Computed values

At the HSE06 level, a neutral phosphorus vacancy defect (site 3 of 4) in ordered InP0.5As0.5 in P3m1 (48-atom cell, from the pure elements) (remark: doubtful: it includes the strain energy of another functional's geometry) shows a formation energy E_f of 3.04 eV. At the PBEsol level, a neutral aluminum vacancy defect (site 1 of 5) in GaAl5N6 in P3m1 (48-atom cell, from the pure elements) (remark: doubtful) shows a formation energy E_f of 9.20 eV. At the r2SCAN+rVV10 level, a neutral iridium vacancy defect in TaIr2Cu in I4/mmm (32-atom cell, from the pure elements) shows a formation energy E_f of 2.74 eV. At the PBEsol level, a neutral P interstitial in InGa4P3As2 in I-4m2 (30-atom cell, from the pure elements) shows a formation energy E_f of 2.93 eV.